Computed values

crystal	symmetry	functional	result
LiPaVO5	#15	HSE06	computed VBM–CBM gap 2.25 eV
YCu6O8Br	#225	r²SCAN	optical absorption per unit volume of a small spherical particle in water between 400 and 700 nm 19 μm²/μm³; optical absorption per unit volume of a small spherical particle in water between 700 and 1350 nm 7.3 μm²/μm³
Ta5VMo4	#123	r²SCAN	N(EF) 0.75 per eV per atom
YMnAlO5	Pbam	r2SCAN+U	elastic stiffness constant C44 94.3 GPa; elastic stiffness constant C55 107 GPa; elastic stiffness constant C66 108 GPa